DFT results

Crystal  Symmetry  System  Functional  Remark  Result
hexagonal NbAu2  P6/mmm, No. 191  substitutional rhenium impurity at the gold site (Re_Au), dopant: Re, 8.33%  DFT-HSE06  -  density of states within about 0.4 eV of the Fermi level 0.410 states/eV per atom
trigonal AgCuF6  P312, No. 149  neutral fluorine vacancy (V_F), 24 atoms/cell  N12  doubtful  net spin moment of the cell 0.000 μB; largest spin moment on one atom 0.001 μB
LaO  I-43m  -  r2SCAN+D3(BJ)-ATM  -  density of states within about 0.2 eV of the Fermi level 0.685 states/eV per atom
orthorhombic BaPdS2  Cmcm, No. 63  (110) face, 5.7 Å thin film  DFT-r2SCAN  -  electron affinity 2.7 eV
Sc6ReO12  R-3  (11-20) surface, 9.2 Å film  DFT-PBEsol  -  surface energy 1.2 J/m2
rhombohedral Hf2GaN  R3m, No. 160  (11-20) face, 6.3 Å thin film  PET-MAD-S 1.6 (machine-learned potential)  -  surface energy 2.0 J/m2
monoclinic ScAgP2O7  C2, No. 5  neutral copper interstitial defect (Cu_i), supercell size: 33 atoms, reference: pure elements  DFT-PBEsol  -  formation energy 3.7 eV
orthorhombic Y8Nb4Ir16GaSi11  Imm2, No. 44  -  DFT-r2SCAN  -  lattice constant a 8.182 Å; lattice constant b 8.200 Å; lattice constant c 20.76 Å
GeSi2N4  P21/m  In substituting for Si (site 1 of 2), 1 in 8  DFT-r2SCAN  -  lattice constant a 7.835 Å; lattice constant b 3.016 Å; lattice constant c 7.813 Å; mean distance from the doped site to its 4 nearest neighbours 2.030 Å; change in volume per atom 4.823 %
tetragonal Ti3NbRu4  P4/mmm, No. 123  neutral boron interstitial defect (B_i), supercell size: 32 atoms, reference: pure elements  DFT-r2SCAN  doubtful  formation energy 0.6 eV
C6NH6Br3  P21/m  neutral H vacancy (site 3 of 5), 32-atom cell  HSE06@PBE  -  calculated widest gap near the Fermi level 2.830 eV; calculated gap between filled and empty levels 2.830 eV; net spin moment of the cell 1 μB; largest spin moment on one atom 0.303 μB
RhPt4  -  film with its surfaces parallel to the (110) planes, ~9 Å slab cut parallel to {210} of the cubic parent structure, with Pd occupying the outermost Pt sites  HLE17  -  density of states within about 0.2 eV of the Fermi level 1.847 states/eV per atom
Sn2HgBi2  P-1  (100) surface, 13.2 Å film  SCAN+rVV10  -  density of states within about 0.2 eV of the Fermi level 0.461 states/eV per atom
FePt2  -  film with its surfaces parallel to the (10-10) planes, ca. 13 Å thick, outermost iron exchanged for ruthenium  DFT-PBEsol  -  work function 5.5 eV
monoclinic In2Sb4Se4Te5  Cm, No. 8  2D slab, layer number N = 1  PBEsol+D3(BJ)  doubtful  ionization energy 5.0 eV
hexagonal cerium tribromide  P6_3/m, No. 176  (10-10) face, 13.8 Å thin film  DFT-HSE06  -  net magnetic moment 0.2 μB/atom